Calculated properties

According to HSE12, Si3GeC4 in Cm (Cm order with 33% unlike pairs) has a computed electronic band gap of 3.37 eV.
According to r2SCANh, HfZr3Se12 in Cm (+1.5% uniaxial strain along [010]) has a computed electronic band gap of 1.32 eV.
According to mBJ, Ba2SeTe in P4/nmm has a computed electronic band gap of 2.09 eV.
According to HSE06+D3(BJ), C<sub>8</sub>O<sub>4</sub>Te<sub>2</sub> in Pca2<sub>1</sub> has a computed electronic band gap of 2.04 eV.
At the HSE12s level, In<sub>2</sub>Al<sub>2</sub>NP<sub>3</sub> in P3m1 (at the lattice parameters of Ga<sub>2</sub>Al<sub>2</sub>NP<sub>3</sub>) shows a computed electronic band gap of 0.23 eV.
At the HSE12s level, La5Cd2Sn in I4/mcm (-1.2% biaxial strain in the (001) plane) shows a computed electronic band gap of 0.00 eV.
At the HSE06 level, Y3GeN in Pm-3m shows a computed electronic band gap of 0.00 eV.
According to rVV10, CH7In3O in P-1 has a computed electronic band gap of 1.63 eV.